RPBE run on TiW₃ in Fm3̄m, cubic, (110) surface plane, slab: large finished: CO adsorption energy (RPBE) = -2.20 eV
RPBE run on Sb₁₆Te₃ in R3̄m, rhombohedral, (0001) surface plane finished: CO adsorption energy (RPBE) = -0.01 eV
RPBE run on YPd₂P₂ in I4/mmm, tetragonal, (112) surface plane, slab: large finished: CO adsorption energy (RPBE) = -0.78 eV
RPBE run on Zr₈N₅ in P4̄m2, tetragonal, (001) surface plane, slab: large finished: CO adsorption energy (RPBE) = -3.073 eV
RPBE run on HgSnAs₂ in I4̄2d, tetragonal, (100) surface plane (remark: relaxed again to a volume 9% larger than its try's) finished: CO adsorption energy (RPBE) = -0.03 eV, COOH adsorption energy (RPBE) = -0.02 eV, DFT-RPBE adsorption energy of CO relative to that of COOH = -0.01 eV
RPBE run on Hf6CoAl2 in P-62m, (11-20) surface finished: CO adsorption energy (RPBE) = -2.964 eV
RPBE run on TmMn₆Ga₂Sn₄ in P6/mmm, hexagonal, (0001) surface plane finished: CO adsorption energy (RPBE) = -0.99 eV, COOH adsorption energy (RPBE) = -0.10 eV, DFT-RPBE adsorption energy of CO relative to that of COOH = -0.89 eV
RPBE run on Zr2RhCu in P21/m, (010) surface finished: CO adsorption energy (RPBE) = -2.07 eV
RPBE run on CaIrB in C2/m, monoclinic, (001) surface plane, slab: large finished: CO adsorption energy (RPBE) = -2.082 eV
RPBE run on Hf3Ti2Sb3 in P63/mcm (remark: −1.51 eV on another face) finished: CO adsorption energy (RPBE) = -1.944 eV
RPBE run on BeAlB in F4̄3m, cubic, (110) surface plane finished: CO adsorption energy (RPBE) = -1.34 eV
RPBE run on Y₃Rh₂Si₃ in Cmcm, orthorhombic, (010) surface plane finished: CO adsorption energy (RPBE) = -1.335 eV
RPBE run on Hf₃Ge in P4₂/n, tetragonal (remark: −2.94 eV on another face) finished: CO adsorption energy (RPBE) = -1.953 eV
RPBE run on MnFePd₆ in P4/mmm, tetragonal, (112) surface plane finished: CO adsorption energy (RPBE) = -0.87 eV
RPBE run on Pm₃Au₅ in Cmcm, orthorhombic, (110) surface plane finished: CO adsorption energy (RPBE) = -0.43 eV
RPBE run on HfTiN in Cmmm, orthorhombic, (100) surface plane finished: CO adsorption energy (RPBE) = -2.087 eV